Simulation summary

With PBEsol at r2SCAN's lattice, we obtain for a defect pair of a Zr-for-Al substitution and a native N interstitial (Zr_Al–N_i) in AlN (charge 0, Cs symmetry) a nitrogen–nitrogen bond distance in the defect centre of 1.475 Å.